orthorhombic Sn₃Ge₃Si₄ [Imm2, orthorhombic], biaxially strained by +1.5% in the (001) plane by MACE-MPA-0 (machine-learned potential) => energy difference ΔE with respect to the unstrained lattice 2.446 meV/atom, direction-averaged in-plane stress σip (positive for tension) 1.013 GPa
orthorhombic CsO₃Cl [Pmn2₁, orthorhombic] by DFT-LDA (remark: doubtful) => harmonic mean of the directional hole effective masses 2.696 m_0
tetragonal CuInGeS₄ [I4̄, tetragonal], biaxially strained by +1.2% in the (001) plane by DFT-LDA => harmonic mean of the directional hole effective masses 0.410 m_0, energy difference ΔE with respect to the unstrained lattice 0.829 meV/atom, direction-averaged in-plane stress σip (positive for tension) 0.512 GPa
rhombohedral InGaO₃ [R3̄, rhombohedral], biaxially strained by +2% in the (0001) plane by PBEsol+D3(BJ) => energy difference ΔE with respect to the unstrained lattice 10.33 meV/atom, direction-averaged in-plane stress σip (positive for tension) 7.499 GPa
Ti3Fe2Ge [Fd-3m] by DFT (PBE) => ΔHf -0.4 eV/atom
Cd5S3SeTe [Imm2], at 8 GPa by vdW-DF => average volume per atom 26 Å³/atom
cubic MoRu₂Al [Fm3̄m, cubic] by DFT (r2SCAN) => D(E) averaged from about 0.2 eV below to about 0.2 eV above EF 0.934 states/eV per atom, mean Fermi velocity ⟨vF⟩ 2.492 10⁵ m/s, Hill shear modulus 91.67 GPa, VRH Young's modulus 246.0 GPa, C11 342.5 GPa, C12 218.1 GPa
Bi₄Sb₂Te₉, 2D form, +1% in-plane biaxial strain by DFT (PBEsol) => VBM depth below vacuum 5.2 eV